Calculated properties

gaseous MoCl4(OMe), name: tetrachloro(methoxo)molybdenum by ωB97X-D3(BJ) → largest Cl-Mo-O angle 120 degrees
gaseous MoO2Cl2(SMe2)⁻, doublet, anion of: dichloro(dimethyl sulfide)dioxomolybdenum by ωB97X-D3(BJ) → largest Cl-Mo-O angle 119 degrees, smallest Cl-Mo-S angle 82 degrees, largest Cl-Mo-S angle 175 degrees, O-Mo-O angle 120 degrees, smallest O-Mo-S angle 82 degrees, largest O-Mo-S angle 83 degrees